Calculated properties

## AlP (P-6m2)
r2SCAN meta-GGA results
volume: 16.6 Å³ per atom